DFT results

| formula | space group | method | electron Frohlich coupling | electron polaron binding [meV] | electron polaron mass [m_e] | hole Frohlich coupling | mean longitudinal polar phonon [meV] |
|---|---|---|---|---|---|---|---|
| Al2Ge2O7 | C2/c | r2SCAN | 1.73 | 140 | 0.56 | 6.49 | 79 |